Li3TiV2O6 [P-1]; r2SCAN+U; net magnetic moment 0.00 μB/atom
SnSCNF [Pnma, #62]; r2SCAN+rVV10; bulk modulus 18 GPa